Calculated properties

We ran TM on tetragonal Cs2SeI4 (I4/mmm) (+3% biaxial strain in the (001) plane, other dimensions held) and found that its energy relative to the unstrained structure is 4.778 meV atom⁻¹ and its avg. in-plane stress (+ = tension) is 0.492 GPa.
When NiCuZnAl (F-43m) is calculated with HSE06, the volume per atom is 12.4 Å³/atom.
When CaAs2 (P21/m) is calculated with PET-OMAD-S (machine-learned potential), the volume per atom is 21.9 Å³/atom.
When monoclinic ordered Sn0.5Ge0.5Se2 (C2/m) (+1.5% biaxial strain in the (100) plane, other dimensions held) is calculated with r2SCAN+D3(BJ), the average nearest-neighbor distance is 2.612 Å, the minimum distance from Se to its nearest neighbors is 2.579 Å and the longest center-to-vertex distance in the Se coordination polyhedron is 2.715 Å.
We ran SOGGA on tetragonal Sc4RuCo (I422) and found that its volume per atom is 18.5 Å³/atom.
When hexagonal VPtNi (P-6m2) is calculated with optB86b-vdW, the density of states within about 0.2 eV of the Fermi energy is 0.723 states/eV per atom and the ⟨vF⟩ is 4.184 10⁵ m/s.
When orthorhombic BaSiO3 is calculated with rigid-ion Morse (force field), the volume per atom is 16.5 Å³/atom.
When SnAg4In3 (P-6m2) is calculated with PBEsol (remark: doubtful), the density of states within about 0.2 eV of the Fermi energy is 0.444 states/eV per atom.
We ran HSE06 on Ba2PtSe (R-3m) and found that its calculated band gap is 2.09 eV.
When Sr2Mo4SiGe3C2 (I4mm) is calculated with r2SCAN, the formation enthalpy is -0.31 eV/atom.
We ran MACE-MPA-0 (machine-learned potential) on tetragonal Ca4La2AlInO2 (I4/mmm) and found that its incompressibility is 57 GPa.
We ran HSE06 on tetragonal YTiS (P4/nmm) and found that its calculated band gap is 0.00 eV.